Computed values

Q: What does Boltzmann equation in PET-MAD, on a structure that the potential relaxed and DFT didn't give for Sc2O3 [Ia-3, no. 206] (temperature: 600)?
A: The wave-like tunneling fraction of κL at 600 K from the Boltzmann transport equation with a machine learning potential is 23.00 %, the proportion of heat-carrying phonon scattering due to 4-phonon interactions at 600 K (Peierls-Boltzmann equation, machine-learning force field) is 5.0 %, the thermal-conductivity-weighted median phonon mean free path at 600 K from the BTE with a machine-learning interatomic potential is 29.7 nm, the lattice thermal conductivity along the a axis at 600 K from the Boltzmann transport equation with a machine learning interatomic potential is 6.41 W/(m K), the lattice thermal conductivity along the b axis at 600 K from the Boltzmann transport equation with a machine-learning potential is 6.41 W/(m K) and the lattice contribution to the c-axis thermal conductivity at 600 K from Boltzmann transport theory with a machine learning potential (MLP) is 6.41 W/(m K).

Task: estimate the Boltzmann equation in PET-OMat, on a structure that the potential relaxed and DFT didn't result for MgAl2O4 [Fd-3m] (temperature: 600).
Answer: wave-like tunneling fraction of κL at 600 K from the Boltzmann transport equation with a machine learning potential 9.74 %, proportion of heat-carrying phonon scattering due to 4-phonon interactions at 600 K (Peierls-Boltzmann equation, machine-learning force field) 6.6 %, thermal-conductivity-weighted median phonon mean free path at 600 K from the BTE with a machine-learning interatomic potential 23.4 nm, lattice thermal conductivity along the a axis at 600 K from the Boltzmann transport equation with a machine learning interatomic potential 12.90 W/(m K), lattice thermal conductivity along the b axis at 600 K from the Boltzmann transport equation with a machine-learning potential 12.90 W/(m K) and lattice contribution to the c-axis thermal conductivity at 600 K from Boltzmann transport theory with a machine learning potential (MLP) 12.90 W/(m K)